We ran DFT (PBEsol) on a (100) slab of tetragonal Co₂PtNi (I4/mmm, #139) (d_slab = 3.6 Å) and found that its surface formation energy is 2.57 J/m^2.
We ran DFT (PBEsol) on a (001) slab of orthorhombic NaHF₂ (Pnnm, #58) (d_slab = 6.9 Å) and found that its surface formation energy is 0.28 J/m^2.
We ran SevenNet-l3i5 (machine-learned potential) on a (0001) slab of hexagonal MnAu₃ (P6₃/mmc, #194) (d_slab = 9.4 Å) (remark: not the ground state) and found that its surface formation energy is 0.66 J/m^2.
We ran HSEsol on the (001) surface of NbVSi (Pnma) (7.9 Å film) (remark: doubtful: it includes the strain energy of another functional's geometry) and found that its surface formation energy is 3.27 J/m^2.
When a (100) slab of monoclinic KLiZnTe₂ (C2/m, #12) (d_slab = 6.0 Å) is calculated with r2SCAN meta-GGA, the surface formation energy is 0.29 J/m^2.
We ran BEEF-vdW on a (112̄0) slab of rhombohedral Ga₅N₂P₂Sb (R3m, #160) (d_slab = 5.5 Å) (remark: doubtful: it includes the strain energy of another functional's geometry) and found that its surface formation energy is 0.41 J/m^2.
We ran DFT (PBEsol) on a (110) slab of tetragonal BaScZn₂ (P4/mmm, #123) (d_slab = 7.5 Å) and found that its surface formation energy is 0.74 J/m^2.
When a (010) slab of orthorhombic Fr₄RbBr₅ (Immm, #71) (d_slab = 14.5 Å) is calculated with HSE06 hybrid DFT, the surface formation energy is 0.07 J/m^2.
We ran DFT (PBEsol) on a (110) slab of tetragonal La₂O (P4/mmm, #123) (d_slab = 5.1 Å) and found that its surface formation energy is 0.80 J/m^2.
When a (110) slab of orthorhombic MnPt₃Cu (Cmcm, #63) (d_slab = 7.6 Å) is calculated with SevenNet-0 (machine-learned potential) (remark: not the ground state), the surface formation energy is 1.52 J/m^2.
We ran WC on a (101) slab of tetragonal Ru₂IrCuAl₂ (P4/mmm, #123) (d_slab = 8.4 Å) (remark: doubtful: it includes the strain energy of another functional's geometry) and found that its surface formation energy is 2.64 J/m^2.
We ran DFT (PBEsol) on a (100) slab of orthorhombic CuZn₂Al (Pmmn, #59) (d_slab = 8.6 Å) and found that its surface formation energy is 0.92 J/m^2.
When a (100) slab of orthorhombic Sn₂Ge₃C (Imm2, #44) (d_slab = 5.8 Å) is calculated with DFT (PBEsol), the surface formation energy is 0.68 J/m^2.
When a (100) slab of tetragonal ZrTa₂WC₄ (I4̄m2, #119) (d_slab = 11.2 Å) is calculated with PET-MAD-S 1.6 (machine-learned potential), the surface formation energy is 1.30 J/m^2.
We ran DFT (PBEsol) on the (100) surface of LaPd6Te2 (I4mm) (6.2 Å film) and found that its surface formation energy is 1.04 J/m^2.
When a (100) slab of orthorhombic LaCuS₂ (Pnma, #62) (d_slab = 7.2 Å) is calculated with r2SCAN+SOC (remark: doubtful: it includes the strain energy of another functional's geometry), the surface formation energy is 0.54 J/m^2.
We ran WC on the (11-20) surface of NiAs-type ScTe (P63/mmc) (18.2 Å film) (remark: doubtful: it includes the strain energy of another functional's geometry) and found that its surface formation energy is 0.82 J/m^2.
When a (001) slab of triclinic MgTiO₃ (P1̄, #2) (d_slab = 10.1 Å) is calculated with SevenNet-l3i5 (machine-learned potential), the surface formation energy is 0.62 J/m^2.
When a (100) slab of tetragonal Co₄Pt₄Ni (I4/mmm, #139) (d_slab = 7.9 Å) is calculated with HSE06 hybrid DFT (remark: doubtful: it includes the strain energy of another functional's geometry), the surface formation energy is 1.69 J/m^2.
When a (110) slab of orthorhombic LaTaN₂O (Pmc2₁, #26) (d_slab = 9.9 Å) is calculated with r2SCAN+D3(BJ), the surface formation energy is 2.10 J/m^2.
When a (101̄0) slab of hexagonal MnFeSi (P6̄2m, #189) (d_slab = 21.8 Å) is calculated with HSE06 hybrid DFT (remark: doubtful: it includes the strain energy of another functional's geometry), the surface formation energy is 1.93 J/m^2.
We ran r2SCAN meta-GGA on a (100) slab of tetragonal La₂Ni₂Sn (P4/mbm, #127) (d_slab = 3.7 Å) and found that its surface formation energy is 1.06 J/m^2.
We ran DFT (PBEsol) on a (110) slab of monoclinic Ni₂Ge₃O₈ (C2/m, #12) (d_slab = 14.6 Å) and found that its surface formation energy is 1.22 J/m^2.
When a (001) slab of monoclinic Mg₄CuGa (C2/c, #15) (d_slab = 9.5 Å) is calculated with DFT-LDA (remark: doubtful: it includes the strain energy of another functional's geometry), the surface formation energy is 1.11 J/m^2.